Simulation summary

[DFT (PBEsol)] CsRbTeSe (P3m1), neutral Te interstitial, 36-atom cell, from the pure elements: E_f = 0.61 eV